- aluminium nitride, Ru atom occupying an Al lattice site, charge +1: DFT-HSE06 (remark: from a small supercell, whose images affect the defect strongly) d_Ru–N (3 nearest N) 1.94 Å, Ru–N stretching force constant for the 3 nearest N neighbors 13.1 eV/Å², interatomic distance r(Ru–N) to the 4th closest N atom 2.03 Å, bond-stretching force constant k between Ru and its 4th closest N atom 8.9 eV/Å²